Q: What does r2SCAN+rVV10 give for BaSi(PO$_{4}$)$_{2}$ (C2/m)?
A: The B$_{0}$ is 92 GPa.